{"formula": "baddeleyite (ZrO₂)", "case": "Cl_O-Mg_Zr pair, charge -2, spin 1/2, on the O site with 3 Zr at a mean 2.09 Å, about C1 symmetry, nucleus: Zr with 7 O at 2.05 to 2.29 Å, 3.29 Å from the atom with the most spin", "xc": "DFT-HSE06", "remark": "hardly checked against measurements for such a metal; much of the isotropic part may be the PAW potential's error; the isotropic part is numerically unsure by about 3 MHz; the orbital term is left out, and may be large; the isotropic part lacks core polarization", "⁹¹Zr hyperfine interaction tensor eigenvalue closest to zero [MHz]": 4.70, "intermediate-magnitude principal value of the ⁹¹Zr hyperfine tensor [MHz]": 7.08, "largest-magnitude principal value of the ⁹¹Zr hyperfine tensor [MHz]": 8.86}
{"formula": "ordered Hf₀.₅Zr₀.₅O₂", "sg": "No. 7", "case": "Al_Zr-W_Hf pair, polar orthorhombic phase, Hf and Zr in alternate (001) planes, charge -2, spin 3/2, about C1 symmetry, nucleus: Zr with 7 O at 2.05 to 2.24 Å, 3.42 Å from the atom with the most spin", "xc": "DFT-HSE06", "remark": "hardly checked against measurements for such a metal; the isotropic part is numerically unsure by about 3 MHz; the isotropic part lacks core polarization", "⁹¹Zr hyperfine interaction tensor eigenvalue closest to zero [MHz]": -5.10, "intermediate-magnitude principal value of the ⁹¹Zr hyperfine tensor [MHz]": -5.74, "largest-magnitude principal value of the ⁹¹Zr hyperfine tensor [MHz]": -6.20}